RuIn3 [P42/mnm], +1% biaxial strain in the (110) plane by PBEsol => strain-induced change in total energy 2.326 meV atom⁻¹, ⟨σ_∥⟩ (tension positive) 1.716 GPa
COSe [R3m, No. 160], +3% (10-10) biaxial strain by LDA => strain-induced change in total energy 2.657 meV atom⁻¹, ⟨σ_∥⟩ (tension positive) 0.766 GPa